DFT results

r2SCAN+rVV10 gives SnP2Se6 [R3, No. 146] a slope of E_g versus pressure of -1.7 meV/GPa, a calculated ∂E_g/∂(ln V) of 0.03 eV, a calculated direct-gap volume deformation potential a_V of 0.49 eV and a bulk modulus under hydrostatic loading of 19.4 GPa.